Computed values

Crystal	System	Functional	Result
transition state for gas-phase ligand exchange between Pt(CH2CHCH2)2 and BH3 to give PtH(CH2CHCH2) and BH2CH2CHCH2	singlet path, step 1 of 2	ωB97X-D3(BJ)	Pt-C distance (bond that the reaction breaks) 2.12 Å; Pt-C Mayer bond order (bond that the reaction breaks) 1.50; B-H distance (bond that the reaction breaks) 1.24 Å; B-H Mayer bond order (bond that the reaction breaks) 0.89; Pt-H distance (bond that the reaction forms) 2.09 Å; Pt-H Mayer bond order (bond that the reaction forms) 0.06
gas-phase ligand exchange Pt(CH3)2(1,5-cyclooctadiene) + Al(CH3)2Cl → Pt(CH3)(1,5-cyclooctadiene)Cl + Al(CH3)3	cod: 1,5-cyclooctadiene	ωB97X-D3(BJ)	Pt-C distance (reacting bond in the first reactant) 2.06 Å; Pt-C Mayer bond order (reacting bond in the first reactant) 0.93; Hirshfeld charge on the Pt in the first reactant 0.36 e; Al-Cl distance (reacting bond in the second reactant) 2.11 Å; Al-Cl Mayer bond order (reacting bond in the second reactant) 1.14; Hirshfeld charge on the Al in the second reactant 0.58 e